Computed values

In1 Nb1 Zr2 (space group P4/mmm), (110) surface, 5.0 Å thick layer | LDA (VWN) (remark: doubtful: it includes the strain energy of another functional's geometry) | surface energy σ: 1.8 J/m2
Co1 In1 Ni2 Sb1 (space group P6̄m2), (112̄0) surface, 8.2 Å thick layer | r2SCAN+rVV10 | surface energy σ: 1.3 J/m2
Hg2ZnS3 (space group Cmc21), (100) surface, 6.0 Å film | HISS (remark: doubtful: it includes the strain energy of another functional's geometry) | surface energy σ: 0.3 J/m2
S2 Zr1 (space group Fd3̄m), (001) surface, 12.9 Å thick layer | r2SCAN+SOC (remark: doubtful: it includes the strain energy of another functional's geometry) | surface energy σ: 0.6 J/m2
Sc2 Si1 Te1 (space group R3̄m), (101̄0) surface, 3.4 Å thick layer | HSE (remark: doubtful: it includes the strain energy of another functional's geometry) | surface energy σ: 1.3 J/m2
Ba1 Rh2 Sn1 (space group P6₃/mmc), (101̄0) surface, 7.9 Å thick layer | HSE (remark: doubtful: it includes the strain energy of another functional's geometry) | surface energy σ: 1.2 J/m2
ordered Ta₀.₇₅Nb₀.₂₅P (space group Imm2), (100) surface, 6.6 Å thick layer | HSEsol (remark: doubtful: it includes the strain energy of another functional's geometry) | surface energy σ: 2.9 J/m2
Ag3 Zr2 (space group P4/nmm), (100) surface, 5.2 Å thick layer | r2SCAN+D3(BJ)-ATM | surface energy σ: 1.8 J/m2